{"compound": "Sc6N5", "space_group": "No. 12", "system": "neutral nitrogen vacancy (site 1 of 3), 33-atom cell", "method": "HISS", "electronic DOS in a window of about ±0.4 eV centered on the Fermi energy [states/eV per atom]": 0.222}
{"compound": "mitrofanovite Pt3Te4", "system": "tellurium-site iodine (site 2 of 2), 1 in 16", "method": "r2SCAN+D3(BJ)", "electronic DOS in a window of about ±0.4 eV centered on the Fermi energy [states/eV per atom]": 0.324}
{"compound": "ordered Ga1.5Al1.5N2P", "space_group": "No. 156", "system": "neutral gallium on the phosphorus site (site 1 of 2), 36-atom cell", "method": "r²SCAN", "electronic DOS in a window of about ±0.4 eV centered on the Fermi energy [states/eV per atom]": 0.078}
{"compound": "Pt14MoV", "space_group": "No. 123", "method": "HISS", "electronic DOS in a window of about ±0.4 eV centered on the Fermi energy [states/eV per atom]": 0.519, "spin polarisation in the vicinity of the Fermi level [%]": -21.06, "maximum local spin moment [μ_B]": 2.026}